DFT results

compound; symmetry; method; remark; highest optical phonon frequency at Γ [cm⁻¹]
Pb8SnSiGe2; I4/mmm; PET-OMat-S (machine-learned potential); without LO-TO splitting; 129